Simulation summary

GeN2Sn in I-42d, #122, in the unit cell of ZnGeN2; TPSS; theoretical bandgap 0.00 eV
CdPb4S3Se2 in I4mm, #107, +0.75% biaxial strain parallel to (110); PBEsol (remark: doubtful: the gap is so narrow that the bands may be crossed or inverted); theoretical bandgap 0.10 eV
Ti6Mo3WAl2 in I4mm; r²SCAN+SOC; theoretical bandgap 0.00 eV
AuGa6La in P4/mmm, #123, under an applied pressure of 10 GPa; r2SCAN; DOS within ~0.2 eV of EF 0.235 states/eV per atom